First-principles data

Q: What does PBE give for Ba2TiVS6 (P-3m1) (remark: doubtful)?
A: The density of states N(E) averaged over approximately E_F ± 0.2 eV is 0.324 states/eV per atom.

Q: What does SCAN give for W (under biaxial strain of +2% in the (001) plane, other dimensions fixed)?
A: The density of states N(E) averaged over approximately E_F ± 0.2 eV is 0.412 states/eV per atom and the ⟨v_F⟩ is 8.458 10⁵ m/s.

Q: What does PBEsol give for Ba2TiRuO6 (I4/mmm) (with the lattice vectors of Sr2TiRuO6) (remark: doubtful: the cells may be in different spin or electronic states, so their differences needn't come from the stated change)?
A: The density of states N(E) averaged over approximately E_F ± 0.2 eV is 0.589 states/eV per atom.

Q: What does LAK give for TaMoS4 (R3m)?
A: The density of states N(E) averaged over approximately E_F ± 0.2 eV is 0.358 states/eV per atom.

Q: What does r2SCAN give for IrCo2NiAl4 (P4/mmm)?
A: The density of states N(E) averaged over approximately E_F ± 0.2 eV is 0.323 states/eV per atom, the spin polarization P close to the Fermi level is 37.79 % and the largest on-site spin moment is 0.696 Bohr magnetons.

Q: What does r2SCAN give for CdI2-type FeBr2?
A: The density of states N(E) averaged over approximately E_F ± 0.2 eV is 0.778 states/eV per atom, the ⟨v_F⟩ is 1.633 10⁵ m/s, the spin polarization P close to the Fermi level is -100 % and the largest on-site spin moment is 3.487 Bohr magnetons.
Experiment gives it an ordered moment of 4.2 μB (for Fe, 4.2 K).

Q: What does PBE give for InS (Fm-3m)?
A: The density of states N(E) averaged over approximately E_F ± 0.2 eV is 0.485 states/eV per atom.

Q: What does PBE give for RuNbO4 (Cmmm) ((001) plane strained biaxially by +2.4%)?
A: The density of states N(E) averaged over approximately E_F ± 0.2 eV is 0.514 states/eV per atom, the spin polarization P close to the Fermi level is -42.55 %, the largest on-site spin moment is 0.870 Bohr magnetons, the E_strained − E_unstrained is 12.70 meV atom⁻¹ and the ⟨σ_∥⟩ (tension positive) is 7.616 GPa.

Q: What does LDA give for Pt3Ni3GeSi2 (Pm)?
A: The density of states N(E) averaged over approximately E_F ± 0.2 eV is 0.248 states/eV per atom.

Q: What does LDA give for a nanosheet of SnSeTe (with the lattice vectors of MoSeTe)?
A: The density of states N(E) averaged over approximately E_F ± 0.2 eV is 0.368 states/eV per atom.

Q: What does RPBE give for MnS2 (Pnnm) (+3% biaxial strain in the (001) plane) (remark: doubtful)?
A: The density of states N(E) averaged over approximately E_F ± 0.2 eV is 0.283 states/eV per atom.

Task: estimate the PBE result for TaW2Mo2 (Fmm2) (sheared by +2.25% between the [001] and [100] axes).
Answer: density of states N(E) averaged over approximately E_F ± 0.2 eV 0.462 states/eV per atom, E_strained − E_unstrained 2.809 meV atom⁻¹ and shear component of the stress tensor 2.432 GPa

Task: estimate the PBEsol result for CsCl-type GdCd (with the lattice vectors of CaCd) (remark: doubtful).
Answer: density of states N(E) averaged over approximately E_F ± 0.2 eV 1.227 states/eV per atom and spin polarization P close to the Fermi level 2.09 %

Q: What does PBEsol give for ZrHfCN (Cm) ((010) plane strained biaxially by +1%)?
A: The density of states N(E) averaged over approximately E_F ± 0.2 eV is 0.248 states/eV per atom.

Q: What does PBE give for PtNiAl2 (Pmn21) (+1% biaxial strain in the (100) plane)?
A: The density of states N(E) averaged over approximately E_F ± 0.2 eV is 0.366 states/eV per atom, the E_strained − E_unstrained is 1.471 meV atom⁻¹ and the ⟨σ_∥⟩ (tension positive) is 1.727 GPa.

Task: estimate the PW91 result for ZrTa3Si4 (Pmm2).
Answer: density of states N(E) averaged over approximately E_F ± 0.2 eV 0.472 states/eV per atom

Task: estimate the PBEsol result for Sr2ZrRuO6 (P4/mmm) (remark: doubtful).
Answer: density of states N(E) averaged over approximately E_F ± 0.2 eV 0.291 states/eV per atom

Q: What does RPBE give for TlBi (Pm-3m) (at 1.5 GPa)?
A: The density of states N(E) averaged over approximately E_F ± 0.2 eV is 0.532 states/eV per atom and the ⟨v_F⟩ is 11.94 10⁵ m/s.

Q: What does rSCAN give for W4Ag (I4/m)?
A: The density of states N(E) averaged over approximately E_F ± 0.2 eV is 0.741 states/eV per atom.

Q: What does WC give for BaNiS2 (P4/nmm)?
A: The density of states N(E) averaged over approximately E_F ± 0.2 eV is 0.479 states/eV per atom.

Q: What does r2SCAN give for WNbS3Se (P3m1)?
A: The density of states N(E) averaged over approximately E_F ± 0.2 eV is 0.438 states/eV per atom.

Task: estimate the PBE result for Ag3P (P63/mmc).
Answer: density of states N(E) averaged over approximately E_F ± 0.2 eV 0.167 states/eV per atom

Q: What does PBE give for NbN (P63mc)?
A: The density of states N(E) averaged over approximately E_F ± 0.2 eV is 0.298 states/eV per atom, the ⟨v_F⟩ is 3.185 10⁵ m/s and the ΔE relative to the B1 phase is 207.8 meV atom⁻¹.

Q: What does r2SCAN give for Li2RhAl (F-43m) (on the lattice of Li2RhGa)?
A: The density of states N(E) averaged over approximately E_F ± 0.2 eV is 0.311 states/eV per atom and the ⟨v_F⟩ is 8.321 10⁵ m/s.